Calculated properties

PET-OMat-S (machine-learned potential) gives LaVBN [P4/nmm] an elastic stiffness constant C44 of 74.15 GPa, a Poisson's ratio (Voigt–Reuss–Hill average) of 0.272, a polycrystalline longitudinal elastic wave velocity vl of 6.056 km/s, a vt (polycrystal) of 3.389 km/s and an elastic Debye temperature θD of 464.1 K. SevenNet-0 (machine-learned potential) predicts that HfZrN2 [P4/nmm] has an elastic stiffness constant C44 of 76.01 GPa, a Poisson's ratio (Voigt–Reuss–Hill average) of 0.346, a polycrystalline longitudinal elastic wave velocity vl of 6.173 km/s, a vt (polycrystal) of 2.996 km/s and an elastic Debye temperature θD of 437.8 K.